Computed values

Task: estimate the r2SCAN ΔSCF result for a vacancy of Cd next to a vacancy of Te in zinc-blende CdTe [F-43m] (charge +2, atom: Te with 1 Te at 2.81 Å and 2 Cd at 2.86 to 2.91 Å, 2.2 Å from the defect) (remark: such values missed their lab check, which had only other elements).
Answer: initial-state part of the Te 3d shift (relative to the perfect crystal) 0.95 eV